Computed values

crystal, case, functional, result
[Au(NH3)2]⁺(aq), "linear structure, 2S + 1 = 1", B3LYP-D4/C-PCM with 12 explicit outer waters, average Au–NH3 bond length 2.060 Å; number of hydrogen bonds accepted from the solute by outer-shell water molecules 4; n_HB accepted from outer-shell waters 0.00
[Au(NH3)3(OH)]²⁺(aq), singlet with a square-planar ligand arrangement, B3LYP-D4/C-PCM with 12 explicit outer waters, average Au–NH3 bond length 2.051 Å; ⟨r(Au–O_OH)⟩ 1.987 Å; number of hydrogen bonds accepted from the solute by outer-shell water molecules 7; n_HB accepted from outer-shell waters 1